1. bare Co(0001), surface Co atom (bonded to H and 9 Co, and to O of the adsorbate; 0.1 Å above the adsorbate-free surface's top heavy atom) beside the adsorbed product of the step H2O → OH* + H* (H2O dissociates at a bond to H), coverage 1.19 per nm²: r2SCAN+rVV10 (remark: the product may have lower forms) bond length d(Co-H) 1.79 Å, minimum bond distance r$_{min}$(Co–Co) 2.43 Å, longest Co-Co bond distance 2.58 Å, interatomic distance of the Co-O bond (substrate to adsorbate) 2.02 Å